DFT results

SrAg2O2 in I41/amd by LDA+U -> electron effective mass m* 1.05 m_e
ZnAl4Sb4S in #160 by r²SCAN -> electron effective mass m* 0.19 m_e
K2CdGeS4 in C2 by HSE06 -> electron effective mass m* 0.35 m_e
Sr3BiBr3 in #221 by HISS -> electron effective mass m* 0.34 m_e
Zn7S4TeSe2 in Cm by r²SCAN -> electron effective mass m* 0.16 m_e
CdSnZn2Te4 in I-4 by r²SCAN -> electron effective mass m* 0.23 m_e
Ag2AcScSe4 in #10 by r²SCAN -> electron effective mass m* 0.63 m_e
BeHgS2 in #26 by mBJ -> electron effective mass m* 0.28 m_e